HSE06 run on BiSb3Se6(010) in #11, 8.0 Å thick finished: average nearest-neighbor distance ⟨d_NN⟩ = 2.609 angstrom, film thickness (nucleus to nucleus) = 7.481 angstrom, smallest interatomic separation = 2.558 angstrom
r²SCAN run on manganese mononitride(110) in #87, 10.5 Å thick finished: average nearest-neighbor distance ⟨d_NN⟩ = 1.780 angstrom, film thickness (nucleus to nucleus) = 8.797 angstrom, smallest interatomic separation = 1.747 angstrom